DFT results

Compound	Space group	Functional	Calculated smallest direct gap [eV]
SbGa3Se4Te2	Cm, No. 8	GLLB-SC	1.934